Computed values

| Compound | Space group | System | Theory | Remark | Result |
|---|---|---|---|---|---|
| ordered Cd0.5Zn0.5Se | P-4m2, #115 | lithium atom occupying a zinc lattice site | HSE06 | - | acceptor ionization energy (0/1-) 0.08 eV; acceptor level (0/1-) below E_c 1.76 eV |
| Cu2ZnSiTe3S | Cm, #8 | tellurium vacancy, 4b (0.12 0.24 0.73), allowed μ_i giving the lowest defect E_form | r2SCAN with HSE06 band edges | further charges may be stable | formation energy at the VBM for charge state 0 2.15 eV |